| Compound | Symmetry | Theory | Result | experiment |
|---|---|---|---|---|
| BaLaAuGa | F-43m | HSE | density of states within about 0.2 eV of the Fermi energy 0.649 states/eV per atom; Fermi-surface average of vF 5.428 10⁵ m/s; GH 19.13 GPa; E_Hill 50.03 GPa; second-order elastic constant C11 66.40 GPa; second-order elastic constant C12 31.82 GPa | - |
| Sr2InSbO6 | C2/m | GGA-PBEsol | static dielectric constant ε0 18 | Sr2InSbO6 (cubic): static permittivity = 11 (at 1 MHz) |